{"compound": "methyl-functionalized amorphous SiO2 (model of SiOCH) with 2.8 Si-CH3/nm² and 1.4 OH/nm²", "system": "FC6H4NH2 adsorbed, 1.45 nm² cell", "method": "ωB97M-V//r2SCAN+rVV10", "remark": "not checked against measurements; one patch of a glass that a learned potential made; the slab may have a lower form", "molecular adsorption energy (negative if bound) [eV]": -0.99}